First-principles data

Calculations on Na3MnCr2O6 (No. 12) with r2SCAN+U yield a mean Bader charge (Na) of 0.86 e, a mean Bader charge (Mn) of 1.78 e, a mean Bader charge (Cr) of 1.82 e and a mean Bader charge (O) of -1.34 e.